wurtzite GaAs (P63mc) was studied in PET-OMAD-S (machine-learned potential), where its formation energy from the elements equals -0.31 eV/atom. Experiment gives GaAs (F-43m) a formation enthalpy of -17 kcal/mol (298 K). Ge2ScSbTe5 (R3m, #160) was studied in MACE-MPA-0 (machine-learned potential) (remark: doubtful: it includes the strain energy of another functional's geometry), where its formation energy from the elements equals -0.40 eV/atom.